Computed values

SnS2 (P-3m1), 1T polytype, in tension along [2-1-10], other stresses relaxed
functional: r2SCAN+rVV10
gap between the layers (at 0% tensile strain): 3.029 Å
gap between the layers (at 1% tensile strain): 3.023 Å
gap between the layers (at 2.5% tensile strain): 3.008 Å
gap between the layers (at 5% tensile strain): 2.972 Å
gap between the layers (at 7.5% tensile strain): 2.938 Å
gap between the layers (at 10% tensile strain): 2.902 Å